PET-OMat-S (machine-learned potential) gives Al2GaP2As (space group P3m1) an average volume per atom of 21.7 Å³ per atom. GGA-PBE predicts that hexagonal CdSe (uniaxial [0001] strain of -0.5%) (remark: without LO-TO splitting) has a highest phonon wavenumber at q = 0 (without LO–TO splitting) of 175 1/cm. PET-OMAD-S (machine-learned potential) predicts that GaSc2Y2N5 (space group I4/mmm) (remark: without LO-TO splitting) has a highest phonon wavenumber at q = 0 (without LO–TO splitting) of 760 1/cm. LAK gives IrRu2HfO8 (space group P2/m) a mean density of states in a window of roughly ±0.4 eV centred on E_F of 0.468 states/eV per atom.